formula; symmetry; theory; result
Mn2SmO5; Pbam, no. 55; r²SCAN+U; "average Bader charge of Sm 2.24 e; average Bader charge of Mn 1.91 e; average Bader charge of O -1.21 e"
AlRbP2O7; P-1, no. 2; DFT (r2SCAN); "average Bader charge of Rb 0.90 e; average Bader charge of Al 2.63 e; average Bader charge of P 3.89 e; average Bader charge of O -1.62 e"
Pd7As2Te; I4/mmm; DFT (r2SCAN); "average Bader charge of Pd -0.08 e; average Bader charge of As 0.16 e; average Bader charge of Te 0.22 e"
RuMn3Ti4; P4/mmm, no. 123; DFT (r2SCAN); "average Bader charge of Ti 1.19 e; average Bader charge of Mn -1.06 e; average Bader charge of Ru -1.56 e"
Zr2NiGe; P21/m; DFT (r2SCAN); "average Bader charge of Zr 1.48 e; average Bader charge of Ni -1.47 e; average Bader charge of Ge -1.48 e"
Tl2SrSnCl6; R3; r²SCAN+rVV10; "average Bader charge of Tl 0.76 e; average Bader charge of Sr 1.62 e; average Bader charge of Sn 1.36 e; average Bader charge of Cl -0.75 e"
Ru3NbTi4; Pmmm, no. 47; DFT (r2SCAN); "average Bader charge of Ti 1.27 e; average Bader charge of Nb -0.36 e; average Bader charge of Ru -1.58 e"
Sc2CeNa2Se6; C2/m, no. 12; r²SCAN+rVV10; "average Bader charge of Na 0.86 e; average Bader charge of Ce 1.84 e; average Bader charge of Sc 1.81 e; average Bader charge of Se -1.20 e"
MnErGe; Pnma, no. 62; DFT (r2SCAN); "average Bader charge of Er 1.47 e; average Bader charge of Mn 0.19 e; average Bader charge of Ge -1.67 e"
C5H8Cl3MnNO; P2_1/c, no. 14; r²SCAN+rVV10; "average Bader charge of N -1.36 e; average Bader charge of H 0.30 e; average Bader charge of Mn 1.45 e; average Bader charge of C 0.20 e; average Bader charge of O -1.25 e; average Bader charge of Cl -0.75 e"
CdBaCl4; P4/nbm, no. 125; r²SCAN+rVV10; "average Bader charge of Ba 1.63 e; average Bader charge of Cd 1.22 e; average Bader charge of Cl -0.71 e"
TaGa11La6O28; C2, no. 5; DFT (r2SCAN); "average Bader charge of La 2.24 e; average Bader charge of Ga 1.93 e; average Bader charge of Ta 3.02 e; average Bader charge of O -1.35 e"